DFT results

| Formula | Space group | System | experiment | Method | Remark | Result |
|---|---|---|---|---|---|---|
| trigonal YCuOTe | P3m1, no. 156 | - | - | DFT (PBE) | - | lattice constant a 4.006 Å; lattice constant c 6.178 Å; density 5.726 g/cm³; mean distance to the nearest neighbour 2.253 Å; shortest distance between two atoms 2.082 Å |
| rhombohedral BiSb3Se6 | R3m, no. 160 | - | - | SevenNet-l3i5+D3(BJ) (machine-learned potential) | - | bulk modulus 43 GPa |
| trigonal SrCdSnH2(11-20) surface | P3m1, no. 156 | slab thickness = 14.2 Å | - | RPBE | - | electron affinity 3.3 eV |
| half-Heusler ScAuSn(110) surface | - | slab thickness = 9.2 Å | - | DFT (PBE) | - | mean distance to the nearest neighbour 2.770 Å; distance between the film's outermost nuclei 7.423 Å; shortest distance between two atoms 2.688 Å |
| CoFe | R-3m | Al substituting for Fe, 1 in 16 | - | DFT (PBEsol) | - | density of states within about 0.4 eV of the Fermi level 1.162 states/eV per atom; spin polarisation near the Fermi level -38.06 %; net spin moment of the cell 61.5 μB; largest spin moment on one atom 2.403 μB |
| trigonal GaAlB2N4 | P3m1, no. 156 | silicon substituting for gallium (Si_Ga), site fraction 1/4 | - | DFT-LDA | - | computed widest gap near the Fermi level 3.697 eV; computed gap between filled and empty levels 0.000 eV |
| cubic ordered Zn0.25Cd0.75O | P-43m, no. 215 | neutral zinc vacancy defect (Vac_Zn), 32 atoms/cell | - | HSE06+D3(BJ)-ATM | doubtful | net spin moment of the cell 2 μB |
| In4Se3S | - | Cd substituting for In (site 4 of 4) in a sheet, 6.25% Cd | - | HSE06@PBE | - | electron affinity 5.6 eV |
| Nb3Au2 | I4/mmm | (001) surface, 22.7 Å film | - | DFT (PBEsol) | - | work function 4.9 eV |
| CdHgSSe | P3m1 | (11-20) surface, 8.6 Å film | - | Stillinger-Weber (force field) | - | surface energy 0.7 J/m² |
| GaAl5As5P | Pmm2 | - | - | GFN1-xTB (tight binding) | - | longitudinal speed of sound in a polycrystal 5.253 km/s; transverse speed of sound in a polycrystal 2.796 km/s; elastic Debye temperature 332.4 K |
| wurtzite CdTe(10-10) surface | - | slab thickness = 8.1 Å | CdTe (F-43m): electron affinity 4.28 eV (p-type) | DFT (PBE) | - | electron affinity 4.0 eV |
| BaFe2S3 | Cmcm | (110) surface, 20.3 Å film | - | DFT (PBE) | doubtful | mean distance to the nearest neighbour 2.336 Å; distance between the film's outermost nuclei 19.05 Å; shortest distance between two atoms 2.146 Å |
| rhombohedral ordered InP0.6As0.4(11-20) surface | R3m, no. 160 | slab thickness = 6.3 Å | - | PET-MAD-S 1.6+D3(BJ) (machine-learned potential) | - | surface energy 0.8 J/m² |
| CrSb | - | (10-10) film, about 10 Å thick, with As for the outermost Sb | - | DFT (PBEsol) | - | computed band gap 0.0 eV |
| Ni3Sn-type Mg0.75Cd0.25(0001) surface | - | slab thickness = 12.7 Å | - | revPBE+D3(BJ) | - | work function 4.0 eV |